Computed values

Within r2SCAN+rVV10, a free-standing (001) film of 6 cation layers cut from tetragonal (P42/nmc) HfO2 (indexed on a 3.6 × 3.6 × 5.2 Å cell, with 2 H2O taken up on each face per 25 Å² cell) (remark: not checked against measurements; the film left that phase as it relaxed, and what it became depends on the search) is found to have an average metal–H2O bond length of surface μ_1-H2O of 2.33 angstrom and an avg. H2O Bader charge (at the surface, bound to 1 cation) of 0.02 e.
a substrate-free cubic CeO2 film (Fm-3m fluorite phase, (111) orientation, 5 cation layers) (3 HCl(ads) per side per cell, cell area 51 Å²) was studied in r2SCAN+rVV10 (remark: not checked against measurements), where its average metal–H2O bond length of surface μ_1-H2O equals 2.52 angstrom and its avg. H2O Bader charge (at the surface, bound to 1 cation) equals 0.01 e.
a free-standing Hf0.5Zr0.5O2 slab (parent phase: polar orthorhombic Pca21, orientation: (101), cation layers: 8) (c-axis polarization, alternating hafnium and zirconium planes, H2O uptake of 2 per 37 Å² per side) was studied in r2SCAN+rVV10 (remark: not checked against measurements; it may have no barrier to the lower form; only metastable), where its average length of the bond from H2O to its 1 coordinating metal ion at the negative polar termination equals 2.27 angstrom and its mean Bader charge of H2O ligands bound to 1 cation on the face at the negative end of the polarization equals 0.02 e.